DFT results

Task: estimate the HSE06 result for the As_O defect in α-quartz silicon dioxide (P3_221, #154) (total magnetization (μB): 1 for q = +2, 0 for q = +1, metastable minimum for q = +1) (remark: it has rearranged away from the named sites; a lower state was found; such energies were too low in their lab check).
Answer: vertical emission energy for radiative electron capture at charge state +2 3.56 eV, optical ionization energy (vertical) for electron detrapping from charge +1 5.56 eV, vertical PL energy, valence band hole captured by the defect at q = +1 2.26 eV and vertical photoionization energy for hole emission from charge state +2 4.26 eV

Q: What does LAK give for Heusler Ru2NbAl (remark: not checked against measurements; it has a gap in HSE06, so may be no metal)?
A: The Fermi surface area (both spin channels included) is 0.670 Å⁻², the average carrier speed at the Fermi level is 3.23 ×10⁵ m/s and the density of states at the Fermi level is 0.0201 states/(eV atom).

Task: estimate the LDA result for rutile-type TiO2 with 2 substitutional Al on the Ti sublattice and 1 vacancy on the O sublattice per 16-formula-unit cell (lowest arrangement found, (110) film at 0% biaxial strain, space group Fmm2, the ideal rutile cell's axes a ≤ b, single domain at 0 K and fixed strain) (remark: the same calculation in r2SCAN+rVV10 missed its lab check; functionals disagree on whether it's polar; for one orientation of the dopants; the cell is polar, so this may be a frozen ferroelectric's response; undoped rutile TiO2 comes out much too soft).
Answer: secant permittivity along the film normal between ±1 MV/cm 88.1, out-of-plane ΔP at 1 MV/cm (stiffer polarity) 7.40 μC/cm2 and energy stored per unit volume at a through-thickness field of 1 MV/cm of the stiffer polarity 3.38 J/cm³

Task: estimate the r2SCAN result for the C_i defect in monoclinic hafnium dioxide (total magnetization (μB): 1 for q = +3, 0 for q = +2, metastable minimum for q = +2) (remark: one charge is never the lowest (negative U); the host also self-traps holes; such barriers missed their lab check, and real ones can be far lower).
Answer: classical hole-capture energy barrier from the crossing of the configuration-coordinate curves, initial charge +2 0.00 eV and Marcus barrier for valence-band hole capture by the +2 charge state 0.00 eV

Q: What does harmonic transition-state theory on optB88-vdW//rev-vdW-DF2 give for the reaction HCOOH* → COOH* + H* on Mo(110) precovered with 10.7 O per nm² (1.12 nm² cell) (remark: the same calculation in rev-vdW-DF2 missed its lab check on clean surfaces' barriers; the layer rearranges into a lower form than its reference; the layer has a lower arrangement that the search missed; the barrier may be far too high, as the path may not begin at the reactant's lowest pose; counts from the reactant's rearranged layer; the top may be too high, as its layer is in a higher form than the reactant's)?
A: The log10 k_fwd (s⁻¹) at 200 °C is 4.7, the log10 k_fwd (s⁻¹) at 300 °C is 6.1, the log10 k_fwd (s⁻¹) at 400 °C is 7.0 and the log10 of the reverse rate coefficient in s⁻¹ per surface site at 300 °C, for unit coverages of the reacting species is 0.7.

Task: estimate the r2SCAN result for Cl impurity at the coincidence interface of (111)-oriented Cu and (0001)-oriented Ti (areal solute density 1/0.66 nm⁻², commensurate 4:3 surface cells, θ = 30°, ε(Ti) = -0.6%, -0.6%) (remark: not checked against measurements; an idealized interface, with no sites tried inside the Ti; a lower, rearranged form isn't counted; the conductor would break within itself first).
Answer: ΔE_seg^s, bulk Cu substitutional site → Cu fracture surface (negative if segregation is favored) -3.80 eV

Q: What does HSE06 (partly with r2SCAN force constants) + T-matrix and Boltzmann transport give for the Pb_Si defect in 4H-carborundum (4H polytype, Si(h) site, q = 0, defect concentration 1×10²⁰ cm⁻³) (remark: the same calculation in r2SCAN missed its lab check; from a small supercell, whose images affect the defect strongly)?
A: The mean phonon-defect scattering rate at 2 THz (force-constant perturbation only) is 0.031 ns⁻¹, the mean phonon-defect scattering rate at 3 THz (force-constant perturbation only) is 0.20 ns⁻¹, the mean phonon-defect scattering rate at 4 THz (force-constant perturbation only) is 0.84 ns⁻¹, the mean phonon-defect scattering rate at 6 THz (force-constant perturbation only) is 11 ns⁻¹, the mean phonon-defect scattering rate at 8 THz (force-constant perturbation only) is 89 ns⁻¹ and the mean phonon-defect scattering rate at 12 THz (force-constant perturbation only) is 34 ns⁻¹.

Q: What does r2SCAN-D4//ωB97X-D3(BJ) give for the gas-phase insertion PtCl2(CO)2 + SiH2 → Pt(SiH2Cl)Cl(CO)2 (remark: the same calculation in ωB97M-V missed its lab check on transition metals' reaction enthalpies)?
A: The H(products) − H(reactants) at 298 K is -357.0 kJ/mol.

Q: What does optB88-vdW//rev-vdW-DF2 give for dissociation of adsorbed CNH into CN* and H* on Si-terminated CoSi2(111) (remark: not checked against measurements)?
A: The ΔE of reaction with adsorbates at infinite separation is 0.01 eV.

Q: What does binary-encounter-Bethe (BEB) theory on Hartree-Fock orbitals with an ωB97M-V threshold give for gaseous nPrSH (name: 1-propanethiol) (remark: not checked against measurements)?
A: The total ionization cross section at an incident electron energy of 10 eV is 0.168 Å², the total ionization cross section at an incident electron energy of 12 eV is 0.591 Å², the total ionization cross section at an incident electron energy of 15 eV is 1.75 Å², the total ionization cross section at an incident electron energy of 20 eV is 4.44 Å², the total ionization cross section at an incident electron energy of 30 eV is 8.34 Å² and the total ionization cross section at an incident electron energy of 50 eV is 11.5 Å².

Q: What does ωB97M-V/SMD//B3LYP-D4 give for the third transition state in the aqueous cleavage of the Ge-O bond of Ge(OH)3-OSiH3 (a cluster model of SiGe's oxide) by HF2⁻ with NH4⁺ (3 further explicit waters, etchant at 1 mol/L, its parts already together, associative path; at this point: Ge-O breaks) (remark: the vibrations don't confirm a saddle)?
A: The Ge-O Wiberg bond order (bond to the leaving group) is 0.07, the central Ge atomic charge (IAO) is 1.82 e and the IAO charge q(O) of the leaving atom is -0.91 e.

Q: What does HSE06 give for an O vacancy near the interface of monoclinic HfO2(001) on amorphous SiO2 (3.5 Å into the amorphous SiO2 from interface 2, at a site bonded to 2 Si, Fermi level at the VBM of monoclinic HfO2, against O2 molecules) (remark: one site in one model; not checked against measurements)?
A: The E_form(q = +1) is 3.86 eV and the E_form(q = 0) is 4.95 eV.

Q: What does ωB97X-D3(BJ) give for gaseous GeMe3(SiMe3) (name: trimethyl(trimethylsilyl)germane)?
A: The zero-point vibrational energy is 6.050 eV.

Task: estimate the HSE06-D3(BJ) on r2SCAN+rVV10 geometries result for a 4-layer stack of InSe in AbbA CaaC AbbA BccB stacking (stacking written from the bottom layer up, anion sites capitalized) (remark: not checked against measurements).
Answer: Δφ (electrostatic potential in vacuum, above minus below) 0.6 mV and out-of-plane polarization P_2D (positive upward) 0.005 pC/m

Q: What does r2SCAN give for F-43m GaAs with [Cd_Ga] = 1.4×10²¹ cm⁻³ (6.25% of Ga sites) (neutral dopants in a periodic supercell, lattice constants fixed at the undoped r2SCAN values, -43m site symmetry) (remark: not checked against measurements)?
A: The average distance from Cd to its nearest neighbors is 2.573 angstrom, the displacement of the Cd atom from its ideal lattice site is 0.00 angstrom and the average distance from the original host atom to its nearest neighbors before substitution is 2.454 angstrom.

Q: What does r2SCAN give for the In_Be defect in wurtzite beryllia (P6_3mc, #186)?
A: The Bader charge of the In atom in charge state +1 is 1.90 e, the Bader charge of the In atom in charge state 0 is 1.37 e, the Bader charge of the In atom in charge state -1 is 0.80 e and the Bader charge of the In atom in charge state -3 is -0.53 e.

Q: What does r2SCAN give for P21/c HfO2 with 6.25% of the cations replaced by Sn (εxx = εyy = -2% referred to the polar phase's (111) plane, this phase's own lowest-energy orientation, one SQS realization, Hf30Sn2O64) (remark: not checked against measurements; the monoclinic phase is strongly distorted)?
A: The mean static relative permittivity at constant strain is 20.1, the strain-clamped static permittivity along the film normal, long axis at ~55° and twofold axis at ~55° to the normal, normal within its acute angle is 19.3, the ⟨ε∞⟩ is 4.52, the smallest principal component of the clamped static dielectric tensor is 14.3, the middle principal static relative permittivity at fixed strain is 19.8 and the largest principal static relative permittivity ε^S is 26.2.

Task: estimate the r2SCAN-D4//ωB97X-D3(BJ) result for the gas-phase dissociative ionization e⁻ + B(NMe3) → B + NMe3⁺ + 2 e⁻ (remark: not checked against measurements).
Answer: 0 K thermochemical threshold energy 8.57 eV

Q: What does HISS give for an O2 molecule at an interstitial site in amorphous InGaZnO with an In:Ga:Zn ratio of 4:1:1 (at a site next to a void, relaxing in charge state 0 to triplet O2 with one O not bonded to any metal and the other bonded to In at 2.48 Å, Fermi level at the CBM, relative to O2 gas) (remark: a learned potential made the glass; not checked against measurements, and a related check on crystals missed; without dispersion; one site in one model)?
A: The E_form, charge state 0 is 1.49 eV.

Task: estimate the HSE06 + Boltzmann transport with a constant relaxation time result for KHg (P-1, #2) (r2SCAN-relaxed structure, a < b < c) (remark: the same calculation in r2SCAN missed its lab check on Hall coefficients for a constant mean free path; a component's sign depends on the scattering that is assumed; so anisotropic that a polycrystal's value can lie far from the mean).
Answer: direction-averaged ordinary low-field Hall coefficient RH at 295 K (negative for electrons) -10.1 ×10⁻¹⁰ m³/C

Task: estimate the RPBE//r2SCAN+rVV10 result for the etch step *PtCl + *Cl → PtCl2(g) (the Pt is an adatom, and takes Cl from the terrace) on Pt(111) with 0.9 Cl per nm² on its terrace (1.07 nm² cell) (remark: not checked against measurements; its electronic state is in doubt; the open-shell product is less sure; the saddle may be that of another motion).
Answer: Ea,overall (largest rise from any state to a later one, incl. desorption) 1.83 eV

Task: estimate the HSE06 on r2SCAN geometries result for an In atom (bonded to 6 O; 2.44 Å from the defect) at an O vacancy holding two H (charge +2; as one H on metal and a hydroxyl; the missing O was bonded to 2 In and 1 Zn; nearest metals In at 2.1 Å, Zn at 2.1 Å, In at 2.2 Å, Ga at 2.9 Å and Zn at 3.4 Å) in InGaZnO4 quenched into the amorphous state at 3 K ps⁻¹ (remark: such values missed their lab check, which had only other elements; a learned potential made the glass).
Answer: nuclear quadrupole interaction constant C_Q(¹¹⁵In) 193 MHz

Task: estimate the rev-vdW-DF2 result for a single B-for-Si substitution in the top atomic layer of the Si-terminated (112) facet of tetragonal-phase MoSi2 (relaxed B position: off-site) (remark: this method missed its lab check on pure metals).
Answer: E_form(B_Si) with respect to BH3(g) − 3/2 H2(g) and solid Si -0.46 eV and segregation energy relative to the equivalent site 4.4 Å below the surface (negative if this site is favored) -1.16 eV

Task: estimate the DD-r2SCAN + one-dimensional multiphonon theory with HSE06 coupling result for the W_Zr defect in monoclinic zirconium oxide (P2_1/c, #14) (spin-polarized, total moment 0 μB at charge state +2 and 1 μB at charge state +1) (remark: other routes probably dominate; such values missed their lab check badly, and real capture can be far faster).
Answer: direct multiphonon electron capture cross-section at room temperature, charge state +2 2.5e-20 cm²

Q: What does ωB97M-V/SMD//B3LYP-D4 give for the aqueous cleavage of the B-O bond of [B(OH)F2-OSiH3]⁻ (a cluster model of borosilicate glass) by H3PO4 (3 additional explicit water molecules, 1 M etchant, dissociative pathway) (remark: this method missed its lab check; no saddle was found, so a constrained structure stands in for it)?
A: The electronic energy of the second transition state (formation of the B–O bond) with respect to the isolated reactants is 4.2 kJ/mol.

Task: estimate the B3LYP-D4/C-PCM result for the aqueous cleavage of the Si-F bond of Si(SiH3)3-F (a cluster model of silicon after a halogen's etch) by water (helped by NH4⁺) (3 additional explicit water molecules, 1 M etchant, direct pathway without adduct formation) (remark: this method missed its lab check).
Answer: Gibbs free energy increase at 25 °C between the two points that define the ωB97M-V barrier 89.5 kJ/mol

Task: estimate the r2SCAN-D4//ωB97X-D3(BJ) result for bond scission in a free Rh(C2H4) molecule yielding Rh and C2H4 (remark: not checked against measurements; a ground state's spin is unsure; an atom's spin-orbit lowering may be too small).
Answer: bond dissociation energy (BDE) at 0 K 1.91 eV

Task: estimate the transition-state theory on ωB97M-V//PBE0-D3(BJ) result for the gas-phase reaction Si(NMe2)3(NiPr2) → Si(NHiPr)(NMe2)3 + propene (remark: not checked against measurements).
Answer: base-10 logarithm of the high-pressure limiting rate constant (in s⁻¹) at 200 °C -19.3, base-10 logarithm of the high-pressure limiting rate constant (in s⁻¹) at 300 °C -13.6 and base-10 logarithm of the high-pressure limiting rate constant (in s⁻¹) at 400 °C -9.6

Task: estimate the HSE06 result for the N_i defect in monoclinic gallia (total magnetization (μB): 1 for q = 0, 0 for q = -1, metastable minimum for q = 0) (remark: the host also self-traps holes; such energies were too low in their lab check).
Answer: vertical PL energy, valence band hole captured by the defect at q = -1 1.17 eV

Task: estimate the LDA on r2SCAN+rVV10 geometries result for a free-standing (011) slab of polar orthorhombic (Pca21) Hf0.5Zr0.5O2 with 8 cation layers (polar axis: c, ordering: alternate Hf and Zr planes, adsorbate loading per face: 3 HF per 37 Å²) (remark: not checked against measurements; includes the effect of the field from its faces' net charge; rough, as the bare film leaves this phase).
Answer: ΔE_ads per HF vs. the bare slab (exothermic if negative) -1.917 eV

Q: What does HSE06+rVV10 on r2SCAN+rVV10 geometries give for one Ir atom on free-standing monolayer 1T-HfSe2 with two Se vacancies, one in each face and as close as they can be (where it lands, in a periodic sheet of 46 atoms) (remark: the spin state depends on the k-mesh)?
A: The E_HOMO vs. vacuum level on the side with the atom is -4.95 eV and the absolute LUMO level on the vacuum scale, atom side is -4.62 eV.

Task: estimate the rev-vdW-DF2 result for atomic O on the Si-terminated Mo3Si(110) surface (the most weakly bound atom of an adsorbed layer of 4.4 O atoms/nm² (3 per cell), with the others left on the surface, most stable site).
Answer: perpendicular height of oxygen measured from the outermost atoms of the clean surface 0.62 angstrom, nearest-neighbor O–Si distance 1.66 angstrom, nearest-neighbor O–Mo distance 2.07 angstrom, distance between O and its nearest O neighbour in the adsorbed layer 2.80 angstrom and Bader charge of the oxygen atom -1.34 e